Task: estimate the r²SCAN+rVV10 result for Ra4PBr4 (C2/m).
Answer: atomic volume 43 Å³/atom